Computed values

| Compound | Space group | Case | Functional | Remark | Result |
|---|---|---|---|---|---|
| brannerite-type ZnV₂O₆ | C2/m | molybdenum substitutional on vanadium | r2SCAN with HSE06 band edges | further charges may be stable | unpaired electron count at charge +1 0.00; unpaired electron count at charge 0 1 |
| 1:2 ordered perovskite Ba₃MgTa₂O₉ | - | iron substitutional on magnesium | r2SCAN with HSE06 band edges | further charges may be stable | FWHM at 300 K of the luminescence from hole capture by a centre of charge 0 0.64 eV |
| YIn₃S₆ | P2₁/m | nitrogen substitutional on sulfur, Wyck. 2e, frac. coords [0.96, 0.25, 0.1] | r2SCAN with HSE06 band edges | - | unpaired electron count at charge +3 0.00; unpaired electron count at charge +2 1; unpaired electron count at charge +1 0.00; unpaired electron count at charge -1 0.00 |
| Mg₃WN₄ | Pmn2₁ | tungsten antisite on the magnesium site, on the 4b lattice site at 0.25, 0.33, 0.5 | r2SCAN with HSE06 band edges | - | 300 K emission peak width (FWHM) for capture of a CBM electron by the +2 charge state 0.53 eV |
| cubic ZnO₂ | - | fluorine substitutional on oxygen | DD-RSH-CAM | further charges may be stable | ε(0/−1) − E_v 2.58 eV; E_c − ε(0/−1) 3.82 eV |
| SrCuScS₃ | Cmcm | nitrogen substitutional on sulfur, 4c site at fractional coordinates (0, 0.93, 0.25), growth optimized for forming this defect | r2SCAN with HSE06 band edges | - | defect formation energy ΔH_D,q (q = +1, E_F = E_V) 3.49 eV; defect formation energy ΔH_D,q (q = 0, E_F = E_V) 3.09 eV; defect formation energy ΔH_D,q (q = -1, E_F = E_V) 3.12 eV |
| Ba₃FeN₃(101̄1) | P6₃/m | top layer Ba, then Ba and N, from the bulk band edges | HSE | - | ionization energy 1.87 eV |
| Mg₄Se₃S | Pmn2₁ | sulfur vacancy defect, at the allowed chemical potentials that minimize its formation energy | r2SCAN+rVV10 with HSE06 band edges | further charges may be stable | defect formation energy at mid-gap 1.25 eV |